Simulation summary

crystal; case; method; result
intermediate in the aqueous cleavage of the Si-H bond of SiH2(GeH3)-H (a cluster model of SiGe) by HF2⁻ with NH4⁺; "3 further explicit waters, etchant at 1 mol/L, its parts already together, associative path; at this point: adduct"; ωB97M-V/SMD//B3LYP-D4; "Si-H Wiberg bond order (bond to the leaving group) 0.90; intrinsic atomic orbital charge on the central Si 0.72 e; intrinsic atomic orbital charge on the leaving H -0.19 e; Si-F Wiberg bond order (new bond) 0.32"
second intermediate in the aqueous cleavage of the Si-H bond of Si(SiH3)F2-H (a cluster model of silicon) by acid hydrolysis with H3O⁺; "3 further explicit waters, etchant at 1 mol/L, associative path; at this point: adduct"; ωB97M-V/SMD//B3LYP-D4; "Si-H Wiberg bond order (bond to the leaving group) 0.86; intrinsic atomic orbital charge on the central Si 1.31 e; intrinsic atomic orbital charge on the leaving H -0.21 e; Si-O Wiberg bond order (new bond) 0.63"